Calculations on Ac₂O₆TeTh₂ [I4/mmm, no. 139] with r2SCAN yield an electron band mass of 0.82 m₀.
With r2SCAN+rVV10, we obtain for Br₆CsPb₂Rb [Pm, no. 6] an electron band mass of 0.27 m₀.
With r2SCAN+rVV10, we obtain for sodium bismuth sulfide [Fd-3m, no. 227] an electron band mass of 0.36 m₀.
With r2SCAN, we obtain for AlO₂Tl [R32, no. 155] an electron band mass of 0.61 m₀.
With r2SCAN+rVV10, we obtain for Ga2TeS2 [I41md] an electron band mass of 0.43 m₀.
Calculations on AsLiMg₄Sb₂ [R-3m, no. 166] with r2SCAN yield an electron band mass of 0.31 m₀.
With r2SCAN+rVV10, we obtain for Sb₂SiZn [I-42d, no. 122] an electron band mass of 0.24 m₀.
With r2SCAN+rVV10, we obtain for 2H ε-gallium selenide an electron band mass of 0.26 m₀. When GaSe (phase not stated) is measured, the electron mass is 1.6 m_e (along c).
With r2SCAN+rVV10, we obtain for GeS₂Sn [Pmn2₁, no. 31] an electron band mass of 0.40 m₀.
With r2SCAN, we obtain for CaIn₂P₂ [R-3m, no. 166] an electron band mass of 0.28 m₀.
With r2SCAN+rVV10, we obtain for thallium selenite [P-3, no. 147] an electron band mass of 0.79 m₀.
With r2SCAN+rVV10, we obtain for InGa2Se3 [Cm] an electron band mass of 0.14 m₀.
Calculations on mercurous tungstate [C2/c, no. 15] with r2SCAN+rVV10 yield an electron band mass of 0.53 m₀.
With r2SCAN, we obtain for cesium oxide [P-3m1, no. 164] an electron band mass of 0.40 m₀.
Calculations on zinc gallate [I-42d, no. 122] with r2SCAN yield an electron band mass of 0.27 m₀.
Calculations on ClGaSe [Pnnm, no. 58] with r2SCAN yield an electron band mass of 0.33 m₀.
With r2SCAN, we obtain for AgRhS₂ [R-3m, no. 166] an electron band mass of 0.32 m₀.
Calculations on tellurium dioxide [P2₁/c, no. 14] with r2SCAN yield an electron band mass of 0.66 m₀.
With r2SCAN+rVV10, we obtain for CdI₂S₃Sb₂ [C2/m, no. 12] an electron band mass of 0.44 m₀.
With r2SCAN, we obtain for AlHg₂PSe₂ [Cc, no. 9] an electron band mass of 0.11 m₀.
With r2SCAN, we obtain for chalcopyrite cadmium tin phosphide an electron band mass of 0.10 m₀. When CdSnP2 (I-42d) is measured, the electron mass is 0.035 m_e (density-of-states).
Calculations on Hf₂I₃N₃Zr [Pmmn, no. 59] with r2SCAN+rVV10 yield an electron band mass of 0.46 m₀.
Calculations on NaSbSe₂ [C2/c, no. 15] with r2SCAN+rVV10 yield an electron band mass of 0.27 m₀.
Calculations on Cl₂InS₂Sc [Pmmn, no. 59] with r2SCAN yield an electron band mass of 2.24 m₀.